* yttrium nitride (Y₃N) (R3̄): r2SCAN magnetization M 0.00 Bohr magnetons per atom
* Zr₂Nb₆Fe₁₁ intermetallic (P6̄m2), (101̄2) surface: r2SCAN surface energy per unit area 2.62 J/m2
* InAlSn intermetallic (P3): PET-MAD, harmonic, on a structure that the potential relaxed and DFT didn't frequency of the softest zone-centre optic mode with a machine-learning interatomic potential (negative when imaginary) -6 cm^-1, ML-potential frequency of the top Gamma-point phonon excluding the LO shift 337 cm^-1, phonon ω_min over cell-doubling q (ML potential, < 0 if imaginary) -32 cm^-1, imaginary soft-mode frequency from an ML potential (most negative value, 0 if none) -32 cm^-1, highest phonon wavenumber calculated with a machine-learning force field 372 cm^-1
* Mn₂Zn₄Ba₂As₂Te₅ (P3̄m1): r2SCAN+rVV10 volumetric mass density 5.51 g/cm3, formation energy with respect to competing phases 154 meV per atom, energy of cohesion 3.20 eV per atom, Fermi-level density of states 0.16 per eV per atom
* calcium manganese beryllium phosphide (CaMnBeP₂) (P2₁/m): r2SCAN magnetization M 0.00 Bohr magnetons per atom
* TiMg₂CN₄ (Cm): r2SCAN+rVV10 volumetric mass density 3.34 g/cm3, formation energy with respect to competing phases 326 meV per atom, energy of cohesion 5.32 eV per atom
* Ti7Si (Im-3m): r2SCAN volume 16.7 Å³ per atom
* Bi2Sb3P3 (P-1): r2SCAN+rVV10 formation energy 0.02 eV per atom
* AgAuSe2 (P42/mmc), (104) surface: r2SCAN surface energy per unit area 0.28 J/m2
* niobium carbide (Nb₆C) (P4/mmm): r2SCAN formation energy -0.17 eV per atom
* calcium ruthenium germanide (CaRuGe₂) (Cmcm), spin-restricted: r2SCAN volume 19.8 Å³ per atom
* GeSe (R-3m), no spin: r2SCAN+rVV10 volumetric mass density 5.30 g/cm3, energy of cohesion 3.62 eV per atom [expt.: GeSe (Pnma): cohesive energy 642 kJ/mol (heats of formation); GeSe (orthorhombic, Pnma): density 5.52 g/cm³]